First-principles data

Compound  Space group  Case  Theory  Remark  net spin moment [μB/atom]
Ce-Au-Zn compound CeAu₄Zn₂  #139  (1 0 0) surface, 3.5 Å film  PBEsol  -  0.16
zirconium iron silicide (Zr₂Fe₃Si)  #194  (101̄0) surface, 8.5 Å film  r²SCAN  -  0.94
MgSc2MnO6  R-3  -  LDA  -  0.30
CrO₅P  #85  free-standing 2D crystal, 1 layer  HSE06  -  0.14
Co-Pd-Au compound Co₂PdAu₆  #12  -  HISS  -  0.45
AmCl3  P63/m  (10-10) surface, 12.7 Å film  PBEsol  -  1.50
NiO₄Te  #74  -  PBEsol  not the ground state  0.33
Hf-Nb-Mn compound HfNbMn₂  #225  (1 1 0) surface, 6.5 Å film  r²SCAN  -  0.82
CoTiRhSe4  Cm  (010) surface, 8.7 Å film  PBEsol  -  0.06
Ir-Co-Pt compound Ir₂CoPt  #160  (112̄0) surface, 6.7 Å film  r²SCAN  -  0.77
Ru-Ir-Rh-Co compound Ru₄IrRhCo₈  #6  -  PBEsol  -  0.81
Zr-Ru-Co compound Zr₅RuCo₄  #123  (1 1 0) surface, 4.5 Å film  PBEsol  -  0.00
PtNi2  I41/amd  (001) surface, 5.5 Å film  HSE06  -  0.77
europium  #194  (101̄0) surface, 9.9 Å film  HSE06  -  7.92
Hf-Cr-Al compound HfCrAl₄  #51  (0 0 1) surface, 13.1 Å film  r²SCAN  -  0.47
Zr-Ti-V-Ag compound Zr₆Ti₃VAg₂  #107  -  LDA  -  0.00
Ta2Fe3Co  -  (10-10) film, about 12 Å thick (on the ordered crystal's own axes), with Mn for the outermost Fe  HSE03  -  1.48
Mn-Ru-Sn compound Mn₂RuSn  #216  -  HSE06  -  2.00
Ru-Co-Ni-Zn compound RuCo₃Ni₃Zn  #42  -  PBEsol  doubtful  0.50
NiRhCo8Pt  Cm  -  PBEsol  -  1.39
CoAl  P213  (001) surface, 9.1 Å film  r²SCAN  -  0.40
Pd-Ag compound Pd₈Ag  -  (100)-oriented film, about 8 Å thick ({110} on the underlying cubic axes), with Co for the outermost Pd  PBEsol  -  0.86
Co2Pd3Ni4  C2/m  (001) surface, 11.0 Å film  r²SCAN  -  0.91
vanadium chromium selenide (V₃CrSe₈)  #166  free-standing 2D crystal, 2 layers  SCAN+rVV10  -  0.45
zircon-type praseodymium chromate(V)  -  -  HSE06  -  0.50
Ti-Mo-Mn compound Ti₂MoMn₃  -  (110)-oriented film, about 8 Å thick  r²SCAN  doubtful  0.62
CrIrCo2  Cmcm  (001) surface, 8.0 Å film  r²SCAN  doubtful  1.01
potassium tetrafluoronickelate  #139  (0 0 1) surface, 13.0 Å film  HSE06  not the ground state  0.29
CMn₂ScSi₂Y  #8  -  HSE06  -  0.72
lead manganese bromide (PbMnBr₄)  #10  free-standing 2D crystal, 3 layers  r2SCAN+D3(BJ)  -  0.83
potassium titanium chloride (K₃TiCl₆)  #148  -  r2SCAN+D3(BJ)-ATM  -  0.10
Ba₂MnOS₅U  #107  -  PBEsol+SOC  -  0.49